Simulation summary

With r²SCAN+rVV10, we obtain for AgInSe2 in Pna21 a gap slope with pressure of 19.9 meV/GPa, a calculated gap slope with log volume of -1.05 eV, a calculated least direct gap slope with log volume of -1.05 eV and a hydrostatic bulk modulus of 53.0 GPa. In the lab, AgInSe2 (I-42d) shows a pressure slope of the gap of 27 meV/GPa (300 K, absorption). In the lab, AgInSe2 (chalcopyrite, I-42d) shows a bulk modulus of 42 GPa.
With r²SCAN+U, we obtain for monoclinic PdNiO3 in C2/c, no. 15 a gap slope with pressure of 0.8 meV/GPa, a calculated gap slope with log volume of -0.12 eV, a calculated least direct gap slope with log volume of 0.27 eV, a log moment slope with log volume of 0.10 and a hydrostatic bulk modulus of 145 GPa.
With r²SCAN+rVV10, we obtain for orthorhombic SnTe in Pnma, no. 62 a gap slope with pressure of -217 meV/GPa, a calculated gap slope with log volume of 5.26 eV, a calculated least direct gap slope with log volume of 2.90 eV and a hydrostatic bulk modulus of 24.2 GPa. As measured, SnTe (cubic, Fm-3m) has a bulk modulus of 43.5 GPa (300 K).
Calculations on orthorhombic KHSiO3 in Cmce, no. 64 with r²SCAN yield a gap slope with pressure of 98.4 meV/GPa, a calculated gap slope with log volume of -4.57 eV, a calculated least direct gap slope with log volume of -4.07 eV and a hydrostatic bulk modulus of 46.4 GPa.
Calculations on cubic NbK6As3O in P2_13, no. 198 with r²SCAN+rVV10 yield a gap slope with pressure of 116 meV/GPa, a calculated gap slope with log volume of -2.60 eV, a calculated least direct gap slope with log volume of -2.62 eV and a hydrostatic bulk modulus of 22.5 GPa.
Calculations on CaAs2O6 in P63/mcm with r²SCAN yield a gap slope with pressure of 54.8 meV/GPa, a calculated gap slope with log volume of -6.81 eV, a calculated least direct gap slope with log volume of -7.81 eV and a hydrostatic bulk modulus of 124 GPa.
Calculations on monoclinic HfTeS4 in P2/m, no. 10 with r²SCAN+rVV10 yield a gap slope with pressure of -63.4 meV/GPa, a calculated gap slope with log volume of 1.67 eV, a calculated least direct gap slope with log volume of 1.71 eV and a hydrostatic bulk modulus of 26.3 GPa.
With r²SCAN+rVV10, we obtain for tetragonal ErW(CN)8·4H2O in P4/nmm, no. 129 (remark: 4f levels left out) a gap slope with pressure of -29.0 meV/GPa, a calculated gap slope with log volume of 1.10 eV, a calculated least direct gap slope with log volume of 1.08 eV and a hydrostatic bulk modulus of 37.9 GPa.
Calculations on tetragonal SnZn2GeAs4 in I-4, no. 82 with r²SCAN yield a gap slope with pressure of 86.8 meV/GPa, a calculated gap slope with log volume of -5.72 eV, a calculated least direct gap slope with log volume of -5.72 eV and a hydrostatic bulk modulus of 65.8 GPa.
Calculations on hexagonal GaNiEr3S7 in P6_3, no. 173 with r²SCAN (remark: 4f levels left out; 4f moments left out) yield a gap slope with pressure of -26.5 meV/GPa, a calculated gap slope with log volume of 1.85 eV, a calculated least direct gap slope with log volume of 1.44 eV, a log moment slope with log volume of 0.11 and a hydrostatic bulk modulus of 69.7 GPa.
With r²SCAN+rVV10, we obtain for C20H24N6NiO4 in P-1 a gap slope with pressure of -17.8 meV/GPa, a calculated gap slope with log volume of 0.24 eV, a calculated least direct gap slope with log volume of 0.06 eV and a hydrostatic bulk modulus of 13.3 GPa.
Calculations on monoclinic ZrSc2K2S6 in C2/m, no. 12 with r²SCAN+rVV10 yield a gap slope with pressure of -45.4 meV/GPa, a calculated gap slope with log volume of 2.00 eV, a calculated least direct gap slope with log volume of 0.54 eV and a hydrostatic bulk modulus of 44.0 GPa.
With r²SCAN, we obtain for Pt2In2O7 in Fd-3m a gap slope with pressure of 36.3 meV/GPa, a calculated gap slope with log volume of -8.06 eV, a calculated least direct gap slope with log volume of -8.19 eV and a hydrostatic bulk modulus of 222 GPa.
With r²SCAN, we obtain for Cs2TiGe3O9 in P63/m a gap slope with pressure of 53.6 meV/GPa, a calculated gap slope with log volume of -3.74 eV, a calculated least direct gap slope with log volume of -4.02 eV and a hydrostatic bulk modulus of 69.9 GPa.
Calculations on Sr6ScGa(BO3)6 in R-3 with r²SCAN yield a gap slope with pressure of 31.2 meV/GPa, a calculated gap slope with log volume of -2.98 eV, a calculated least direct gap slope with log volume of -2.98 eV and a hydrostatic bulk modulus of 95.4 GPa.
With r²SCAN+U, we obtain for Be3Mn4Ge3O12Se in P-43n a gap slope with pressure of 14.0 meV/GPa, a calculated gap slope with log volume of -1.56 eV, a calculated least direct gap slope with log volume of -1.60 eV, a log moment slope with log volume of 0.07 and a hydrostatic bulk modulus of 111 GPa.
Calculations on monoclinic CoOF3 in C2/m, no. 12 with r²SCAN+U+rVV10 yield a gap slope with pressure of 32.9 meV/GPa, a calculated gap slope with log volume of -1.02 eV, a calculated least direct gap slope with log volume of -0.92 eV, a log moment slope with log volume of 0.03 and a hydrostatic bulk modulus of 31.0 GPa.
Calculations on trigonal Ca9O2F14 in P-3, no. 147 with r²SCAN yield a gap slope with pressure of 37.5 meV/GPa, a calculated gap slope with log volume of -3.04 eV, a calculated least direct gap slope with log volume of -3.04 eV and a hydrostatic bulk modulus of 81.0 GPa.
Calculations on Ag2CdSiSe3S in Cm with r²SCAN+rVV10 yield a gap slope with pressure of 56.4 meV/GPa, a calculated gap slope with log volume of -3.08 eV and a hydrostatic bulk modulus of 54.6 GPa.
With r²SCAN, we obtain for tetragonal AlNd2O3N in I4mm, no. 107 (remark: 4f levels left out) a gap slope with pressure of -3.6 meV/GPa, a calculated gap slope with log volume of 0.69 eV, a calculated least direct gap slope with log volume of 0.99 eV and a hydrostatic bulk modulus of 191 GPa.
With r²SCAN+rVV10, we obtain for orthorhombic ZnSrBaP2 in Cmc2_1, no. 36 a gap slope with pressure of -21.2 meV/GPa, a calculated gap slope with log volume of 1.01 eV, a calculated least direct gap slope with log volume of -2.14 eV and a hydrostatic bulk modulus of 47.4 GPa.
With r²SCAN, we obtain for cubic PaCeBa2O6 in Fm-3m, no. 225 a gap slope with pressure of -12.5 meV/GPa, a calculated gap slope with log volume of 1.43 eV, a calculated least direct gap slope with log volume of 1.37 eV, a log moment slope with log volume of -0.07 and a hydrostatic bulk modulus of 114 GPa.
Calculations on orthorhombic ZrMnAgS4 in Imma, no. 74 with r²SCAN yield a gap slope with pressure of -34.7 meV/GPa, a calculated gap slope with log volume of 2.38 eV, a calculated least direct gap slope with log volume of 1.93 eV, a log moment slope with log volume of 0.42 and a hydrostatic bulk modulus of 68.6 GPa.
Calculations on monoclinic C2H8I2N4S2 in C2/c, no. 15 with r²SCAN+rVV10 yield a gap slope with pressure of 2.3 meV/GPa, a calculated gap slope with log volume of -0.03 eV, a calculated least direct gap slope with log volume of -0.06 eV and a hydrostatic bulk modulus of 13.5 GPa.